DFT results

Pd3SnSSe4 (space group P3m1, #156) by r2SCAN+rVV10 → density of states within about 0.2 eV of the Fermi level 0.387 states/eV per atom
FeCo2InN (space group P4/mmm, #123) by PBEsol+SOC → density of states within about 0.2 eV of the Fermi level 1.053 states/eV per atom, largest spin moment on one atom 1.612 μB, largest orbital moment on one atom, in size 0.062 μB
LaInSe3 (space group R3m, #160) by rev-vdW-DF2 → formation energy -1.2 eV per atom
HfAgZn2 (space group Fm-3m, #225) by HSE12 → elastic constant C44 62.58 GPa, Poisson's ratio (Hill average) 0.329, longitudinal speed of sound in a polycrystal 3.975 km/s, transverse speed of sound in a polycrystal 2.006 km/s, elastic Debye temperature 261.9 K
RuBiO3 (space group Pm-3m, #221), keeping the CrBiO3 lattice by N12 → density of states within about 0.4 eV of the Fermi level 0.755 states/eV per atom
Ba3ZrTi2O9 (space group Cmmm, #65), under an applied pressure of 6 GPa by PBEsol → electron effective mass 0.58 electron masses
Ba4SbO6 (space group R-3c, #167) by PBEsol (remark: without LO-TO splitting) → highest zone-center phonon 405 cm⁻¹
K3Ag3SbAs (space group R3m, #160) by PET-OMat-S (machine-learned potential) → volume 31 Å³ per atom